DFT-PBEsol run on Sn₂InNi₃ in P6/mmm, -3% biaxial strain in the (0001) plane finished: density of states within about 0.2 eV of the Fermi energy = 0.387 states/eV per atom, strain energy per atom = 27.89 meV atom⁻¹, mean biaxial stress (tension positive) = -9.444 GPa
rMS-RPBEl run on ordered Rb₀.₅K₁.₅N₂F in Cm, at 5 GPa finished: density of states within about 0.2 eV of the Fermi energy = 0.411 states/eV per atom
HSE03 run on CsAgAsCl6 in C2 (remark: doubtful: the average over energy may be far from the value at the Fermi level itself, and can even change the other way) finished: density of states within about 0.2 eV of the Fermi energy = 0.516 states/eV per atom
TPSS run on ZnIn in Fd3̄m finished: density of states within about 0.2 eV of the Fermi energy = 0.382 states/eV per atom